At the HSE03 level, a sheet of Mo2SeS3 (-1.6% biaxial strain in its plane) shows a theoretical electronic band gap of 2.19 eV.
According to DFT (LDA), TiWNb5Ru7 (Amm2, No. 38) (remark: doubtful: it includes the strain energy of another functional's geometry) has a formation energy from the elements of -0.16 eV per atom.